At the GGA-PBEsol level, diffusion of the interstitial H along the Σ3 (111)[1-10] symmetric tilt grain boundary in CsCl-type RuAl (remark: not checked against measurements) shows a point-defect segregation energy from bulk RuAl (negative if exothermic) of -0.10 eV.